Computed values

Calculations on the V_O+H complex in a-InSnO with In:Sn = 5:1 with HISS (remark: a learned potential made the glass; not checked against measurements) yield a site-to-site variation (standard deviation) of the reaction energy per H, vacancy (q = 0) filled from H2 gas to give the filled vacancy (q = +1), Fermi level at CBM of 0.85 eV and a site-to-site variation (standard deviation) of the reaction energy per H, vacancy (q = +2) filled from H2 gas to give the filled vacancy (q = +1), Fermi level at CBM of 0.51 eV.